## amorphous SiO2 with 1.4 free OH per nm², etch step (*O)3Si(OH) + HF(g) + NH3(g) → (*O)2SiF(OH) + *OH + NH3(g) (HF breaking the Si-O back bond, with NH3 as the proton's relay), at the Si that starts bonded to O at 1.62, O at 1.63, O at 1.65 and O at 1.66 Å, whose 1.66 Å bond breaks, 1.45 nm² cell
HSE06-D3(BJ)//r2SCAN+rVV10 with a ωB97M-V cluster correction results
remark: r2SCAN+rVV10 missed its lab check on barriers; a higher saddle may lie on the way; one patch of a glass that a learned potential made; one site of one small amorphous model; the saddle covers only a later part of the step; the saddle may be that of another motion; the surface is metastable, as it has a lower form
activation barrier with respect to the path's initial configuration: 0.25 eV
ΔE‡ measured from the separated reactants: -1.43 eV